DFT results

Compound	Space group	Case	Method	Result
GaO2SY	P4mm	-	SevenNet-l3i5+D3(BJ) (machine-learned potential)	compression modulus 99 GPa
Ag2AuF6Na3	C2/m	+1.6% equibiaxial strain in (001), other strain components zero	rev-vdW-DF2	E_strained − E_unstrained 0.467 meV/atom; average in-plane stress (tensile positive) 0.880 GPa
HgKNaTe2	I-4m2	-	DFT-LDA	formation energy from the elements -0.7 eV per atom
Ba2HfO6Ta	P4/mmm	-	GGA-PBEsol	volume per atom 14 A^3/atom